Within a mean-field microkinetic model on r2SCAN+rVV10//rev-vdW-DF2 (worse than guessing on published processes), thermal ALD of NiSi2 on Si-terminated NiSi2(111) from Ni(PF3)4, then Si3H8 (doses: 10 Pa for 2 s then 100 Pa for 10 s, with 5 s purges) (remark: this model missed its lab check; no growth of NiSi2; that may be false, as this functional puts deposition too far uphill) is found to have a net per-cycle Ni growth at 100 °C of 0.00 atoms/nm², a net per-cycle Si growth at 100 °C of 0.00 atoms/nm², a net per-cycle Ni growth at 200 °C of 0.00 atoms/nm², a net per-cycle Si growth at 200 °C of 0.00 atoms/nm², a net per-cycle Ni growth at 300 °C of 0.00 atoms/nm² and a net per-cycle Si growth at 300 °C of 0.00 atoms/nm². Within a mean-field microkinetic model on r2SCAN+rVV10//rev-vdW-DF2 (worse than guessing on published processes), the Ni/Si-terminated (111) face of NiSi exposed in turn to Ni(acac)2, SiCl4 and H2 during thermal ALD of NiSi (doses: 10 Pa for 2 s then 100 Pa for 10 s then 100 Pa for 10 s, with 5 s purges, acac: acetylacetonate) (remark: this model missed its lab check; growth from the precursor alone may be false; the model has no sink for the precursor's carbon, so any that stays limits growth; saturation is unsure, as dense layers rebuild the surface; no growth of NiSi, with solid SiC favoured; that may be false, as this functional puts deposition too far uphill; the cycles swing, perhaps falsely, and their mean is taken) is found to have a net per-cycle Ni growth at 400 °C of 0.031 atoms/nm² and a net per-cycle Si growth at 400 °C of 0.016 atoms/nm². Within a mean-field microkinetic model on RPBE//rev-vdW-DF2 (worse than guessing on published processes), thermal ALD of Ni2Si on Ni-terminated δ-Ni2Si(100) (axes b < a < c) from Ni(Me-amd)2, then SiH3CH3 (doses: 10 Pa for 2 s then 100 Pa for 10 s, with 5 s purges, Me-amd: N,N'-dimethylacetamidinate) (remark: this model missed its lab check; growth from the precursor alone may be false; the precursor already loosens a ligand as it lands; the model has no sink for the precursor's carbon, so any that stays limits growth; saturation is unsure, as dense layers rebuild the surface; unlimited, CVD-like growth from an endless supply of gas, off the film's composition) is found to have a net per-cycle Ni growth at 200 °C of 160000 atoms/nm², a net per-cycle Si growth at 200 °C of 160000 atoms/nm², a net per-cycle Ni growth at 300 °C of 140000 atoms/nm², a net per-cycle Si growth at 300 °C of 150000 atoms/nm², a net per-cycle Ni growth at 400 °C of 130000 atoms/nm² and a net per-cycle Si growth at 400 °C of 140000 atoms/nm².